Q: What does r²SCAN with semicore states give for a Ga atom (bonded to 5 O at 1.87 to 2.17 Å) in low-density amorphous InGaZnO4 (5.24 g/cm³) (pristine, quenched model 6) (remark: such values missed their lab check; a learned potential made the glass)?
A: The gallium-71 quadrupolar coupling C_Q is 6.2 MHz.